Simulation summary

1. aqueous Ge-O scission with OH⁻ as the etching species (GeCl(OH)2-OGeH3 cluster for GeO2), 3 added explicit waters, c(etchant) = 1 mol/L, along the associative path: PBE0-D3(BJ)/SMD//B3LYP-D4 (remark: this method missed its lab check) ΔG of the reactant complex vs. separated reactants (25 °C) -17.4 kJ mol⁻¹, Gibbs activation energy ΔG‡ of TS1 measured from the separate reactants (2 H transfers with formation of the Ge-O bond, 25 °C) 18.1 kJ mol⁻¹, G_rel of the 1st intermediate (adduct, T = 25 °C, referenced to separated reactants) -38.9 kJ mol⁻¹, ΔG(separated reactants → TS2) at 25 °C with 2 H transfers in TS2 12.6 kJ mol⁻¹, ΔG of the second intermediate vs. separated reactants (adduct, 25 °C) 10.4 kJ mol⁻¹, relative Gibbs energy of TS3 (Ge-O scission, 25 °C, separated reactants = 0) 17.6 kJ mol⁻¹
2. Si–N bond-breaking reaction between OH⁻ and a cluster mimicking silicon nitride (Si(NH2)3-NHSiH3) under aqueous conditions, 3 added explicit waters, c(etchant) = 1 mol/L, along the associative path: LC-ωPBE-D3(BJ)/SMD//B3LYP-D4 (remark: this method missed its lab check) ΔG of the reactant complex vs. separated reactants (25 °C) 30.1 kJ mol⁻¹, ΔG_TS1 relative to the sum of the isolated reactants (Si–O bond making, T = 25 °C) 69.7 kJ mol⁻¹, G_rel of the 1st intermediate (adduct, T = 25 °C, referenced to separated reactants) 47.7 kJ mol⁻¹, Gibbs free energy of the second transition state (H transfer) relative to the separated reactants at 25 °C 68.6 kJ mol⁻¹, ΔG of the second intermediate vs. separated reactants (adduct, 25 °C) 67.4 kJ mol⁻¹, Gibbs energy ΔG of the post-reactive complex relative to the reactants at infinite separation (25 °C) -5.0 kJ mol⁻¹
3. reaction of Al(OH)2(H2O)–NHAl(OH)2(H2O) (model compound for AlN) with HF and the H3O⁺ ion that cleaves the Al–N linkage in water, 3 more waters included explicitly, 1 mol dm⁻³ etchant with its components already associated, metal first takes up the new ligand: PBE0-D3(BJ)/SMD//B3LYP-D4 (remark: this method missed its lab check; includes the metal's uptake of water; the metal may hold too few waters; forms with a further bridge, which can be much lower, were left out) ΔG of the reactant complex vs. separated reactants (25 °C) -65.5 kJ mol⁻¹, Gibbs energy of activation for TS1 measured from the separated reactants (Al-F formation and H transfer, 25 °C) -18.8 kJ mol⁻¹, G_rel of the intermediate after coordination of a new non-water ligand to the metal and before bond cleavage (25 °C, reference: separated reactants) -93.7 kJ mol⁻¹, Gibbs energy of the Al–N cleavage/H-transfer transition state TS2 at 25 °C relative to the reactants at infinite separation -20.0 kJ mol⁻¹, Gibbs energy ΔG of the post-reactive complex relative to the reactants at infinite separation (25 °C) -122.0 kJ mol⁻¹
4. aqueous cleavage of the Si-O bond of SiF2-O in the ring SiF2O(SiH2O)4 (a cluster model of SiO2) by acid hydrolysis with H3O⁺, 3 added explicit waters, c(etchant) = 1 mol/L, along the associative path: PBE0-D3(BJ)/SMD//B3LYP-D4 (remark: this method missed its lab check; probably too high, as the hydronium must stay beside the bond) ΔG of the reactant complex vs. separated reactants (25 °C) 36.4 kJ mol⁻¹, ΔG_TS1 relative to the sum of the isolated reactants (Si–O bond making, T = 25 °C) 70.1 kJ mol⁻¹, G_rel of the 1st intermediate (adduct, T = 25 °C, referenced to separated reactants) 59.6 kJ mol⁻¹, Gibbs free energy of the second transition state (H transfer) relative to the separated reactants at 25 °C 72.3 kJ mol⁻¹, ΔG of the second intermediate vs. separated reactants (adduct, 25 °C) 72.5 kJ mol⁻¹, Gibbs free energy of TS3 (H transfer) relative to the separated reactants at 25 °C 75.8 kJ mol⁻¹
5. oxidation of a model Si(100) site by HO2⁻ in water (Si-Si bond of SiF2-Si, edge of a Si10 cage with H caps), 3 additional explicit water molecules, 1 M etchant, stepwise oxidation: r2SCAN-D4/SMD//B3LYP-D4 (remark: this method missed its lab check) ΔG of the reactant complex vs. separated reactants (25 °C) 24.7 kJ mol⁻¹, relative Gibbs energy of the intermediate adduct (25 °C, separated reactants taken as zero) -43.7 kJ mol⁻¹, free energy of the second transition state (Si–O bond forming, Si–Si and O–O bonds breaking, hydrogen transfer) with respect to the isolated reactants at 25 °C -56.6 kJ mol⁻¹, Gibbs energy ΔG of the post-reactive complex relative to the reactants at infinite separation (25 °C) -557.2 kJ mol⁻¹
6. aqueous cleavage of the Si-O bond of Si(OH)3-OAl(OH)3⁻ (a cluster model of a silicate of Al) by HF with H3O⁺, associative route in 1 M pre-associated etchant with 3 extra explicit solvent waters: PBE0-D3(BJ)/SMD//B3LYP-D4 (remark: this method missed its lab check; includes the metal's uptake of water; the metal may hold too few waters; forms with a further bridge, which can be much lower, were left out) ΔG of the reactant complex vs. separated reactants (25 °C) -48.2 kJ mol⁻¹, ΔG_TS1 relative to the sum of the isolated reactants (Si–F bond making, T = 25 °C) 12.6 kJ mol⁻¹, G_rel of the 1st intermediate (adduct, T = 25 °C, referenced to separated reactants) -1.1 kJ mol⁻¹, ΔG of the second intermediate vs. separated reactants (adduct, 25 °C) -19.0 kJ mol⁻¹, Gibbs free energy of TS3 (H transfer) relative to the separated reactants at 25 °C 2.4 kJ mol⁻¹, Gibbs free energy change for forming the third intermediate (adduct) from the isolated reactants at 25 °C -4.1 kJ mol⁻¹
7. aqueous cleavage of the Si-O bond of Si(OH)2-O in the ring Si(OH)2O(Si(OH)2O)2 (a cluster model of strained SiO2) by acid hydrolysis with H3O⁺, 3 added explicit waters, c(etchant) = 1 mol/L, along the associative path: r2SCAN-D4/SMD//B3LYP-D4 (remark: this method missed its lab check; probably too high, as the hydronium must stay beside the bond) ΔG of the reactant complex vs. separated reactants (25 °C) 15.8 kJ mol⁻¹, ΔG_TS1 relative to the sum of the isolated reactants (Si–O bond making, T = 25 °C) 69.5 kJ mol⁻¹, G_rel of the 1st intermediate (adduct, T = 25 °C, referenced to separated reactants) 58.6 kJ mol⁻¹, Gibbs free energy of the second transition state (H transfer) relative to the separated reactants at 25 °C 78.2 kJ mol⁻¹, ΔG of the second intermediate vs. separated reactants (adduct, 25 °C) 82.6 kJ mol⁻¹, Gibbs free energy change from the isolated reactants to the third transition state (coupled Si-O cleavage and H transfer) at 25 °C 86.0 kJ mol⁻¹
8. water-induced Si–O bond scission in aqueous Si(OH)F2-OSiH3 (a molecular model of SiO2), +3 explicit H2O, pure H2O, associative: LC-ωPBE-D3(BJ)/SMD//B3LYP-D4 (remark: this method missed its lab check) ΔG of the reactant complex vs. separated reactants (25 °C) 11.2 kJ mol⁻¹, ΔG_TS1 relative to the sum of the isolated reactants (Si–O bond making, T = 25 °C) 29.9 kJ mol⁻¹, G_rel of the 1st intermediate (adduct, T = 25 °C, referenced to separated reactants) 16.0 kJ mol⁻¹, ΔG of the second intermediate vs. separated reactants (adduct, 25 °C) 30.5 kJ mol⁻¹, Gibbs free energy of TS3 (H transfer) relative to the separated reactants at 25 °C 34.7 kJ mol⁻¹, Gibbs free energy change for forming the third intermediate (adduct) from the isolated reactants at 25 °C 35.6 kJ mol⁻¹